Cu3ZnFe8O16 [P1] by r2SCAN+U -> volume per atom 10.7 Å³/atom
Y2Mn3P4 [P21/m] by r2SCAN+rVV10 -> volume per atom 20.2 Å³/atom
Nb2Se5Zn2 [P1] by r2SCAN+rVV10 -> volume per atom 22.1 Å³/atom
Al2N [Pc] by r2SCAN meta-GGA -> volume per atom 12.5 Å³/atom
Na2O5PtZr [Pnma] by r2SCAN meta-GGA -> volume per atom 11.8 Å³/atom
GaMn3RuSb5 [P3m1] by r2SCAN+rVV10 -> volume per atom 21.6 Å³/atom
Mn2Na4O10RhSc3 [Cm] by r2SCAN meta-GGA -> volume per atom 11.4 Å³/atom
yttrium disulfide [P2_1/c] by r2SCAN+rVV10 -> volume per atom 20.0 Å³/atom